Calculated properties

We ran rev-vdW-DF2 on an ordered monolayer of the carboxylic acid C12H25NO2 (R-COOH → RCOO* + H*, R = 11-aminoundecyl, H* on a surface anion) on bare anatase TiO2(101) (5.17 molecules per nm², 2 per cell) (remark: not checked against measurements) and found that its energy of reaction per attached molecule starting from the unfunctionalised substrate and the gas (negative if downhill) is -2.17 eV and its areal reaction energy ΔE/A (uncoated surface and gas as reference, ΔE < 0 favorable) is -11.2 eV/nm². We ran optB88-vdW on rev-vdW-DF2 geometries on an ordered monolayer of the carboxylic acid C7H5F9O2 (R-COOH → RCOO* + ½ H2, R = 1H,1H,2H,2H-perfluorohexyl) on unmodified nickel (111) (molecular coverage 2.4 nm⁻², 1 per periodic cell) (remark: not checked against measurements) and found that its energy of reaction per attached molecule starting from the unfunctionalised substrate and the gas (negative if downhill) is -1.62 eV.